Formula  Space group  System  Functional  Remark  Result
Sc5Sb4Bi  Immm  neutral Sc vacancy (site 1 of 3), 30-atom cell, from the pure elements  rMS-RPBEl  doubtful: it includes the strain energy of another functional's geometry  formation energy 3.49 eV
Co3NiO8  R-3m  sheet, 2 layers  DFT-HSE06  doubtful  theoretical band gap 2.48 eV
YPt$_2$Cu$_2$  #139  V$_{\mathrm{Pt}}^{×}$, supercell size: 25 atoms, reference: pure elements  DFT-r2SCAN  -  formation energy 1.76 eV
(10$\bar{1}$0)-oriented Hf$_5$In surface  #189  film 18.8 angstroms in thickness  DFT (LDA)  doubtful: it includes the strain energy of another functional's geometry  surface energy 2.47 J/m2
Pb6Sn4S6TeSe3  Cm  -  DFT-r2SCAN  doubtful: it includes the strain energy of another functional's geometry  energy of mixing from Pb3Sn2S3Se2 and Pb3Sn2S3Te2 in the R3m structure 3.397 meV/atom
Zr$_2$TiN$_2$  #12  Ti$_{\mathrm{Zr}}^{×}$ (4-fold site), supercell of 30 atoms  DFT (LDA)  -  density of states within about 0.4 eV of the Fermi level 0.476 states/eV per atom
CsTlTe  #156  Zn$_{\mathrm{Tl}}$, 1 in every 9 substituted  DFT-PBEsol  doubtful  substitution energy 0.64 eV
FePO$_4$  #2  V$_{\mathrm{Fe}}^{×}$, supercell size: 36 atoms, reference: pure elements  DFT-r2SCAN  doubtful  formation energy 9.13 eV
Ca$_4$Ag$_{16}$BiSb$_3$  #215  -  DFT-PBEsol  -  volume 20.4 Å³/atom
LaZn$_2$GaAl  -  (100) thin film, t$_{film}$ ≈ 10 Å, surface ∥ parent {100}_tet  DFT-r2SCAN  -  work function 3.88 eV
Sc$_4$Rh$_7$Ge$_6$  #229  Hf$_{\mathrm{Sc}}$, 1 in every 8 substituted  DFT-PBEsol  -  substitution energy 0.30 eV
MgW2O6  Pmn21  Ca substituting for Mg, 1 in 4  DFT-HSE06  -  substitution energy -1.75 eV
Cd5SSeTe3  R3m  (11-20) surface, 6.7 Å film  DFT-HSE06  -  ionization potential 5.94 eV
SrZn$_2$Al$_6$  #123  Ba$_{\mathrm{Sr}}$, 1 in every 4 substituted  DFT-HSE06  doubtful: it includes the strain energy of another functional's geometry  substitution energy 0.25 eV
PdPtSb$_2$  #164  -  DFT-PBEsol  -  density of states within about 0.4 eV of the Fermi level 0.505 states/eV per atom
(100)-oriented Sr$_3$Al$_2$SnGe surface  #44  film 6.5 angstroms in thickness  r2SCAN+D3(BJ)-ATM  -  work function 3.17 eV
TiPt$_2$Se$_3$Te$_3$  #156  Br$_{\mathrm{Te}}$ (site 3 of 3), 1 in every 12 substituted  r2SCAN+D3(BJ)  -  lattice constant a 3.836 Å; lattice constant c 16.71 Å; mean distance from the doped site to its 3 nearest neighbours 2.689 Å; change in volume per atom 0.219 %
Fe4Pd3Ni  C2/m  (010) surface, 6.8 Å film  DFT-PBEsol  -  surface energy 2.26 J/m2
Zr5S2  C2/c  (001) surface, 9.6 Å film  DFT-PBEsol  -  surface energy 1.78 J/m2
(110)-oriented Ti$_3$NSe surface  #63  film 9.2 angstroms in thickness  SevenNet-0 (machine-learned potential)  -  surface energy 1.56 J/m2
Ti$_6$PdSb  #200  -  DFT-r2SCAN  -  bulk modulus 134 GPa
SrAgCu$_2$Sb$_2$  #164  La$_{\mathrm{Sr}}$, 1 in every 4 substituted  DFT-r2SCAN  -  density of states within about 0.4 eV of the Fermi level 0.381 states/eV per atom
(110)-oriented MnNiN$_2$ surface  #122  film 9.0 angstroms in thickness  HSEsol  -  theoretical band gap 0.00 eV
NbN  I41md  (110) surface, 6.1 Å film  DFT-PBEsol  -  surface energy 3.10 J/m2